Simulation summary

An interstitial B atom (B_i) in indium(III) arsenide (charge +1) was studied in hybrid DFT (HSE06) (remark: from a small supercell, whose images affect the defect strongly), where its on-site spring constant k_min of boron in the most compliant direction equals 1.9 eV/Å², its middle eigenvalue of the on-site force-constant matrix of B equals 1.9 eV/Å² and its largest eigenvalue of the on-site force-constant matrix of B equals 34.2 eV/Å².